formula & case & method & remark & 2D density of Zr(film)···Ta(electrode) close contacts [per nm²] & smallest interatomic separation between film-side Zr and electrode-side Ta [Å] & mean interfacial bond length between film Zr and electrode Ta [Å] \\
\hline
shorted capacitor of monoclinic (P21/c) Hf$_{0.5}$Zr$_{0.5}$O$_2$ (001) between Ta-ended TaN(111) electrodes & 8 cation planes thick, ordered alloy, clamped to the polar phase's lattice, twofold axis a along the polar phase's long axis, rock-salt TaN strained to fit the film, abrupt single-domain model, at the narrower of its two interfaces & r2SCAN+rVV10 & not checked against measurements; the film reconstructed here & 13.9 & 2.90 & 3.40 \\